First-principles data

[r2SCAN] rutile HfO2 [P42/mnm, no. 136]: enthalpy of formation = -3.89 eV atom⁻¹; vs measured: HfO2 (phase not stated): formation enthalpy = -1094 kJ/mol
[PBE+rVV10L] monoclinic BiGeSbTe4 [Cm, no. 8] (remark: doubtful: it includes the strain energy of another functional's geometry): enthalpy of formation = -0.15 eV atom⁻¹
[PBE+D3(BJ)] monoclinic NbPdS6Ta [Cm, no. 8]: enthalpy of formation = -0.96 eV atom⁻¹
[SevenNet-l3i5 (machine-learned potential)] BaSrTi2O6 [R3m]: enthalpy of formation = -3.11 eV atom⁻¹